1. TiGa$_{2}$Al (space group I$\bar{4}$m2): DFT (r2SCAN) resistivity times mean free path along worst axis 15.6 ×10⁻¹⁶ Ω m²
2. Cs$_{3}$PdF$_{6}$ (space group P4/mnc): DFT (r2SCAN) electron mass (in the ab plane) 2.5 m_e